Simulation summary

Sc2CuSb [Amm2, No. 38] by r2SCAN meta-GGA -> wavelength at the reflectance minimum 650 nm, dip reflectance 40 %
BaAu2InGe [P4/nmm, No. 129] by r2SCAN meta-GGA -> wavelength at the reflectance minimum 720 nm, dip reflectance 55 %
Y6SnSb5 [C2/m] by r²SCAN+rVV10 -> wavelength at the reflectance minimum 570 nm, dip reflectance 33 %
MgMn4P2 [Cmmm, No. 65] by r2SCAN meta-GGA -> wavelength at the reflectance minimum 510 nm, dip reflectance 39 %
HfNbRu2 [P4/mmm] by r2SCAN meta-GGA -> wavelength at the reflectance minimum 700 nm, dip reflectance 48 %
ScAu5 [P-62m, No. 189] by r2SCAN meta-GGA -> wavelength at the reflectance minimum 490 nm, dip reflectance 40 %
Sc3RhN [Cmcm, No. 63] by r2SCAN meta-GGA -> wavelength at the reflectance minimum 520 nm, dip reflectance 35 %
Sc3Rh3GeAs2 [P-62m] by r2SCAN meta-GGA -> wavelength at the reflectance minimum 620 nm, dip reflectance 42 %
CuS2 [R-3m, No. 166] by r2SCAN meta-GGA -> wavelength at the reflectance minimum 490 nm, dip reflectance 14 %
Ba2PdPt4Ga3 [P-4m2, No. 115] by r2SCAN meta-GGA -> wavelength at the reflectance minimum 490 nm, dip reflectance 45 %
Y2PdPt9 [P4/mmm, No. 123] by r2SCAN meta-GGA -> wavelength at the reflectance minimum 620 nm, dip reflectance 54 %
K2BaInAs2 [Pmc21, No. 26] by r²SCAN+rVV10 -> wavelength at the reflectance minimum 730 nm, dip reflectance 27 %